rhombohedral Co6Nb4Ta3 [R-3m]; DFT (r2SCAN); average spin moment m_s per Co site including the moments it induces 0.87 μB
monoclinic KHgBC4N4 [P21/c]; DFT (r2SCAN); calculated lowest direct bandgap 4.55 eV; calculated E_g (with SOC) 4.48 eV